Computed values

| Formula | Space group | Theory | net magnetic moment μ [Bohr magnetons per atom] |
|---|---|---|---|
| InAuPbO5 | No. 2 | r²SCAN+rVV10 | 0.00 |
| IrNi2Fe2 | No. 10 | r²SCAN | 0.91 |